DFT results

According to SOGGA, W3CoNiAl3 [P-62c] (remark: doubtful: it includes the strain energy of another functional's geometry) has an energy of mixing from W3Co2Al3 and W3Ni2Al3 in the P-62m structure of 5.877 meV/atom.
According to SOGGA, hexagonal W6CoNi3Al6 [P-6, hexagonal] (remark: doubtful: it includes the strain energy of another functional's geometry) has an energy of mixing from W3Co2Al3 and W3Ni2Al3 in the P-62m structure of 2.095 meV/atom.